Calculated properties

We ran HISS on one Cl atom replacing one O atom in a-InGaZnO4 at a reduced density of 5.24 g/cm³ (at an O site originally bonded to Zn at 1.99 Å, Zn at 2.00 Å, In at 2.05 Å, In at 2.16 Å) (remark: a learned potential made the glass; not checked against measurements; one site in one model; includes a lasting rearrangement of the glass) and found that its Fermi level, counted upwards from the conduction band minimum, at which the ion takes two electrons and parts into a neutral O vacancy and a distant ion (charge +1) is -0.06 eV.